Simulation summary

Within PBEsol, BAl4Sb3As2 in R3m is found to have a minimum optical phonon frequency ω_min at the Γ point (imaginary modes negative) of 36.78 cm-1. CaBiAsO₆ in #149 was studied in MACE-MPA-0 (machine-learned potential), where its shear sound speed (polycrystalline) equals 2.888 km s⁻¹ and its θD from the mean sound velocity equals 402.1 K. InGa₂Al₂P₅ in #160 was studied in PET-OMat-S (machine-learned potential), where its elastic modulus C44 equals 38.73 GPa, its ν_VRH equals 0.254, its Vickers hardness predicted by an empirical model equals 6.578 GPa, its speed of sound (longitudinal, polycrystalline) equals 6.138 km s⁻¹, its shear sound speed (polycrystalline) equals 3.524 km s⁻¹ and its θD from the mean sound velocity equals 416.4 K. Within r2SCAN, Be₂ZnSe₃ in #9 (+2.4% equibiaxial strain in (001)) is found to have a lattice parameter along the a axis of 6.673 Å, a b of 11.59 Å, a c lattice constant of 6.459 Å, a ρ of 4.524 g/cm3, a mean distance to the closest neighbouring atom of 2.285 Å and a shortest bond length from Be to its first coordination sphere of 2.252 Å. Within PET-MAD-S 1.6+D3(BJ) (machine-learned potential), ScHAt₂ in #194 (lattice parameters set to YHAt₂ values) (remark: without LO-TO splitting) is found to have an ω_max(Γ) of 838 cm-1. Ti₃Ir₂CoAl₃ in #189 was studied in PBEsol, where its K0 equals 183 GPa. Within r2SCAN, RbNaMgO₂ in #15 is found to have a static dielectric constant ε0 of 10.5. Hf₄AuGaN₂ in #187 was studied in PBEsol (remark: without LO-TO splitting), where its ω_max(Γ) equals 537 cm-1. Within LDA, Nb₇W in #139 is found to have a DOS within ~0.2 eV of EF of 1.259 states/eV per atom. Within PBEsol+D3(BJ)+U, Mg₂CdZnTe₄ in #121 is found to have a calculated electronic band gap of 1.69 eV. ScZrMo₄ in #216 was studied in SOGGA, where its DOS within ~0.2 eV of EF equals 0.722 states/eV per atom. GaSbNP in #156 was studied in LDA, where its minimum optical phonon frequency ω_min at the Γ point (imaginary modes negative) equals 34.61 cm-1. Within PET-OMat-S (machine-learned potential), V₆CrMo₃ in #38 is found to have a formation energy per atom of -0.08 eV/atom. In₇As₂Bi₅ in #160 was studied in PET-MAD-S 1.6 (machine-learned potential), where its K0 equals 39 GPa. Within PBEsol, NaTbO₂ in #141 is found to have a total magnetic moment per atom of 1.50 μB/atom. Within PBEsol, BaPtZn in #194 is found to have a K0 of 60 GPa.